r²SCAN gives tetragonal EuAu₂Al₂ in P4/nmm a theoretical energy band gap of 0.00 eV. r²SCAN+U gives BaCo(SeO3)2 in Pnma (at 300 K) a cubic-to-harmonic force ratio in percent at classical thermal displacements of 17, a Γ_4ph as a percentage of Γ_total for heat-carrying phonons of 16 and a percentage contribution of tunneling to thermal conductivity of 23. r²SCAN+U predicts that Ca4FeO5 in C2/m (at 300 K) has a cubic-to-harmonic force ratio in percent at classical thermal displacements of 15, a Γ_4ph as a percentage of Γ_total for heat-carrying phonons of 18 and a percentage contribution of tunneling to thermal conductivity of 9. r²SCAN predicts that triclinic BaAl₂SiS₆ in P1 (remark: without LO-TO splitting) has a maximum zone-center phonon frequency (no LO-TO splitting) of 542 cm⁻¹. r²SCAN gives monoclinic Sr₅Si₂N₆ in C2/c an average vibrational frequency of the strontium atoms of 135 cm⁻¹, an average vibrational frequency of the silicon atoms of 493 cm⁻¹ and an average vibrational frequency of the nitrogen atoms of 473 cm⁻¹. HSE06 with spin–orbit coupling gives p-type transport in romarchite (tin monoxide) a S (900 K, doping 1e+18 cm⁻³) of -133 μV K⁻¹, a S (900 K, doping 1e+19 cm⁻³) of -78 μV K⁻¹, a S (900 K, doping 1e+20 cm⁻³) of 215 μV K⁻¹ and a S (900 K, doping 1e+21 cm⁻³) of 89 μV K⁻¹. r²SCAN predicts that Sr3CaIr2O9 in P21/c has a root mean square displacement (RMSD) of Ir along the crystallographic a axis at 298 K of 0.054 Å, a r.m.s. amplitude of vibration of iridium parallel to the b axis at 298 K of 0.056 Å, a root-mean-square displacement of iridium along the c axis at 298 K of 0.054 Å, a root mean square displacement (RMSD) of O along the crystallographic a axis at 298 K of 0.090 Å, a r.m.s. amplitude of vibration of oxygen parallel to the b axis at 298 K of 0.094 Å and a root-mean-square displacement of oxygen along the c axis at 298 K of 0.090 Å. r²SCAN gives tetragonal Ta₅Ge₃ in I4/mcm (remark: without LO-TO splitting) a maximum zone-center phonon frequency (no LO-TO splitting) of 301 cm⁻¹. r²SCAN predicts that orthorhombic Nd₂SiO₄Se in Pbcm has an electronic part of the relative permittivity (ε_el) of 4.86, an ionic permittivity of 15.9, a real part of the refractive index of 2.20, a n_max − n_min of 0.004, a sub-bandgap reflectance of 0.141 and an α_e of 16.6 Å³ per formula unit. r²SCAN+rVV10 gives monoclinic Sr₂AuP in P2₁/m an energy above the hull (EAH) of 37 meV atom⁻¹, a cohesion energy of 3.87 eV per atom, a crystal density of 6.10 g/cm³ and a formation enthalpy with spin-orbit coupling of -1.045 eV per atom. r²SCAN gives Ti11Se4 in C2/m a phonon free energy F_ph(50 K) of 38 meV atom⁻¹, a phonon free energy F_ph(100 K) of 36 meV atom⁻¹, a phonon free energy F_ph(200 K) of 22 meV atom⁻¹, a phonon free energy F_ph(298 K) of -2 meV atom⁻¹, a phonon free energy F_ph(600 K) of -117 meV atom⁻¹ and a phonon free energy F_ph(1000 K) of -329 meV atom⁻¹. HSE06 predicts that the Mg(2p3/2) photoemission peak of clinoenstatite-type magnesium metagermanate has a core-level binding energy referenced to the VBM of 47.03 eV.